DFT results

With PBE0@PBE, we obtain for a (100) slab of indium aluminum oxide (InAlO3) (space group C2/m, monoclinic) (slab thickness = 6.3 Å) an EA of 3.4 eV.

Calculations on neutral antisite S on the Se sublattice (SSe) in Pb2CdS2Se (space group P3m1, trigonal) (24-atom supercell, referenced to the pure elements) with PET-OMAD-S (machine-learned potential) yield a defect formation enthalpy ΔH_f of 0.0 eV.

Calculations on a freestanding sheet of MoSSe (space group C2/m, monoclinic) (number of layers: 2) with PBE+D3(BJ) yield an average nearest-neighbour interatomic distance of 2.441 Å, a vertical distance between the top and bottom atoms of 9.737 Å and an average spacing between neighboring layers of 6.288 Å.

In experiments on Pd (fcc, Fm-3m), the work function is 4.97 eV (photoelectric). With BLYP, we obtain for a (10-10) slab of hexagonal close-packed Pd (slab thickness = 14.4 Å) (remark: doubtful) a vacuum work function of 4.9 eV.

Calculations on a freestanding sheet of ordered InSe0.5S0.5 (space group R3m, rhombohedral) (number of layers: 2) with RPBE+D3 (remark: doubtful) yield an EA of 4.6 eV.

Calculations on a (110) slab of full-Heusler MnNi2Al (slab thickness = 8.1 Å) with DFT (LDA) yield a net magnetization of 1.0 μ_B/atom.

Calculations on C substituting for N (next to 4 In, 1 Sc and 1 Y) in YScInN3 (space group I4mm) (1 in 15) with DFT-r2SCAN yield a calculated largest E_g near the Fermi energy of 0.429 eV and a calculated occupied-unoccupied gap of 0.243 eV.

Calculations on Cd3F2Br4 (space group I4/mmm, tetragonal) with SevenNet-l3i5+D3(BJ) (machine-learned potential) yield a bulk modulus B of 29 GPa.

With DFT-PBEsol, we obtain for a (110) slab of molybdenum carbide (Mo6C5) (space group C2/m, monoclinic) (slab thickness = 4.4 Å) a surface energy per unit area of 2.5 J m⁻².

Calculations on the (11-20) surface of SnSi2Ge3 (space group P3m1) (6.1 Å film, hydrogen-capped) with DFT-PBEsol yield an IP of 4.7 eV.

Calculations on Hf4Ti3IrSi8 (space group Pm) with r²SCAN+rVV10 yield a density of states within about 0.4 eV of the Fermi energy of 0.415 states/eV per atom.

With DFT-r2SCAN, we obtain for the (11-20) surface of HgZnSe2 (space group R3m) (4.1 Å film) an average nearest-neighbour interatomic distance of 2.437 Å, a slab thickness between the outermost nuclei of 2.734 Å and a shortest interatomic distance of 2.372 Å.

With DFT-PBE, we obtain for a (110) slab of zinc-blende Sn0.5Ge0.5 (slab thickness 4.4 Å, H-passivated) a surface energy referenced to the bulk and molecular H2 of 0.387 J m⁻².

With DFT-PBEsol, we obtain for TaWMo2P4 (space group Amm2) a density of states within about 0.4 eV of the Fermi energy of 0.410 states/eV per atom.

Calculations on a (11-20) slab of tin hafnium germanide (SnHfGe2) (space group R3m, rhombohedral) (slab thickness = 8.7 Å) with DFT-r2SCAN (remark: doubtful: the cells may differ in a second way, such as a distortion that only some of them made, so their differences needn't come from the stated change) yield a density of states within about 0.2 eV of the Fermi energy of 0.532 states/eV per atom.

With DFT (LDA), we obtain for a (11-20) slab of beta-Nb2N (slab thickness = 10.5 Å) a surface energy per unit area of 3.4 J m⁻².